Simulation summary

| crystal | case | theory | remark | result |
|---|---|---|---|---|
| short-circuited TiN(111)/ZrO2(001)/TiN(111) capacitor with a polar Pca2_1 film and Ti-terminated electrodes | 8 cation planes thick, rock-salt TiN strained to fit the film, abrupt single-domain model, polarization counted from cubic fluorite, with 1/2 O added for each outermost cation at its top interface, at the top electrode | LDA on r²SCAN+rVV10 geometries | the same calculation in r2SCAN+rVV10 missed its lab check; a band edge is near the Fermi level in r2SCAN+rVV10, so carriers may spill into the film; electrons in the film probably pin an interface's barrier; includes any change in the interface's bonding | electron barrier change ΔΦ_n upon polarization switching (away from the electrode minus toward it) 0.17 eV |
| short-circuited TiN(111)/wz-Al0.67Sc0.33N(0001)/TiN(111) heterostructure with each electrode terminated by its Ti plane | 8 cation planes thick, ordered alloy with zigzag chains of the rarer cation, rock-salt TiN strained to fit the film, abrupt single-domain model, with Mo in place of the metal of the electrode's first plane at its top interface, at the top electrode | PBEsol with a finer k-mesh on r²SCAN+rVV10 geometries | the same calculation in r2SCAN+rVV10 missed its lab check; the electrode is strained by up to 5.6%; an electrode reconstructed; includes any change in the interface's bonding | electron barrier change ΔΦ_n upon polarization switching (away from the electrode minus toward it) -0.74 eV |
| MFM capacitor at V = 0 (film: Pca21 Hf0.5Zr0.5O2 (001), both electrodes: W (110)) | 8 cation planes thick, ordered alloy, bcc W strained to fit the film, abrupt single-domain model, polarization counted from cubic fluorite, with Nb in place of the metal of the electrode's first plane at its top interface, at the bottom electrode | TASK on r²SCAN+rVV10 geometries | the same calculation in r2SCAN+rVV10 missed its lab check; includes any change in the interface's bonding | electron barrier change ΔΦ_n upon polarization switching (away from the electrode minus toward it) -0.63 eV |
| w-Al0.67Sc0.33N(0001) capacitor (Mo(110) electrodes, shorted, V = 0) | 8 cation planes thick, ordered alloy with zigzag chains of the rarer cation, at -2% biaxial strain, bcc Mo strained to fit the film, abrupt single-domain model | LDA on r²SCAN+rVV10 geometries | the same calculation in r2SCAN+rVV10 missed its lab check; the electrode is strained by up to 6.3%; includes any change in the interface's bonding | electron barrier change ΔΦ_n upon polarization switching (away from the electrode minus toward it) -0.58 eV |
| ferroelectric orthorhombic (Pca2_1) Hf0.5Zr0.5O2(001) sandwiched between RuAl(110) electrodes under short-circuit conditions | 8 cation planes thick, ordered alloy, CsCl-type RuAl strained to fit the film, abrupt single-domain model, polarization counted from cubic fluorite, with 1/2 F added for each outermost cation at its top interface, at the bottom electrode | PBEsol on r²SCAN+rVV10 geometries | the same calculation in r2SCAN+rVV10 missed its lab check; includes any change in the interface's bonding | electron barrier change ΔΦ_n upon polarization switching (away from the electrode minus toward it) -0.02 eV |
| a shorted capacitor of polar (Pca21) ZrO2 (001) between W-ended WN(0001) electrodes | 8 cation planes thick, NiAs-type WN strained to fit the film, abrupt single-domain model, polarization counted from cubic fluorite | PBEsol with a finer k-mesh on r²SCAN+rVV10 geometries | the same calculation in r2SCAN+rVV10 missed its lab check; the electrode is strained by up to 6.8%; includes any change in the interface's bonding | electron barrier change ΔΦ_n upon polarization switching (away from the electrode minus toward it) -0.19 eV |
| a shorted capacitor of wurtzite Al0.86B0.14N (0001) between MoSi2(110) electrodes | 8 cation planes thick, ordered alloy with zigzag chains of the rarer cation, tetragonal MoSi2 strained to fit the film, abrupt single-domain model | TASK on r²SCAN+rVV10 geometries | the same calculation in r2SCAN+rVV10 missed its lab check; an electrode reconstructed; includes any change in the interface's bonding | electron barrier change ΔΦ_n upon polarization switching (away from the electrode minus toward it) 0.42 eV |
| short-circuited NiSi2(111)/wz-Al0.86B0.14N(0001)/NiSi2(111) heterostructure with each electrode terminated by its Si plane | 8 cation planes, zigzag-chain alloy, strained fluorite-type NiSi2 electrodes, atomically sharp interfaces, single domain | RPBE on r²SCAN+rVV10 geometries | the same calculation in r2SCAN+rVV10 missed its lab check; the electrode is strained by up to 5.8%; an electrode reconstructed; includes any change in the interface's bonding | electron barrier change ΔΦ_n upon polarization switching (away from the electrode minus toward it) -0.64 eV |
| short-circuited TaN(111)/wz-Al0.86B0.14N(0001)/TaN(111) heterostructure with each electrode terminated by its N plane | film thickness 8 cation layers, ordered zigzag chains of the minor cation, B1-TaN constrained to the film's in-plane lattice, one domain | PBEsol on r²SCAN+rVV10 geometries | the same calculation in r2SCAN+rVV10 missed its lab check; an electrode reconstructed; an interface reacted; includes any change in the interface's bonding | electron barrier change ΔΦ_n upon polarization switching (away from the electrode minus toward it) -0.60 eV |
| MFM capacitor at 0 V (ferroelectric: Pca21 Hf0.5Zr0.5O2 (001), both electrodes: Si-terminated CoSi2 (001)) | 8 cation planes thick, ordered alloy, fluorite-type CoSi2 strained to fit the film, abrupt single-domain model, polarization counted from cubic fluorite, with 1/2 O added for each outermost cation at its top interface, at the top electrode | r²SCAN+rVV10 | this method missed its lab check; the electrode is strained by up to 5.1%; includes any change in the interface's bonding | electron barrier change ΔΦ_n upon polarization switching (away from the electrode minus toward it) 1.52 eV; effective screening length λ_eff 0.145 angstrom |
| short-circuited Ru/wz-AlN/Ru heterostructure with all layers (0001)-oriented | 16 cation layers, hcp Ru electrodes strained to the film's in-plane lattice, abrupt interfaces, single domain | PBEsol on r²SCAN+rVV10 geometries | the same calculation in r2SCAN+rVV10 missed its lab check; sensitive to the k-mesh; includes any change in the interface's bonding | electron barrier change ΔΦ_n upon polarization switching (away from the electrode minus toward it) -0.16 eV |
| MFM capacitor at V = 0 (film: Pca21 ZrO2 (001), both electrodes: Mo (110)) | 8 cation planes thick, bcc Mo strained to fit the film, abrupt single-domain model, polarization counted from cubic fluorite, with 1/2 H added for each outermost cation at its top interface, at the bottom electrode | TASK on r²SCAN+rVV10 geometries | the same calculation in r2SCAN+rVV10 missed its lab check; includes any change in the interface's bonding | electron barrier change ΔΦ_n upon polarization switching (away from the electrode minus toward it) 0.03 eV |